Formula, Symmetry, Case, Method, Remark, Result
BaNi2Ge, R-3m, -, MACE-MPA-0 (machine-learned potential), -, compression modulus 55 GPa
(100)-oriented Ti3Ge2 surface, P4/mbm, film thickness 10.1 Å, MACE-MPA-0 (machine-learned potential), -, surface energy 2.17 J m-2
Au3SnSb2, I4/mmm, "(100) surface, 6.0 Å film", r2SCAN+SOC, doubtful: it includes the strain energy of another functional's geometry, surface energy 0.63 J m-2
SrS3, P-421m, -, PBEsol, -, compression modulus 47 GPa